Computed values

## CdI2-type SiS2 (space group P-3m1)
r2SCAN+rVV10 results
3p orbital population per Si atom (occupied states): 2.3
3p orbital population per S atom (occupied states): 4.5
band center ε_3p − E$_{VBM}$ of occupied S states: -2.60 eV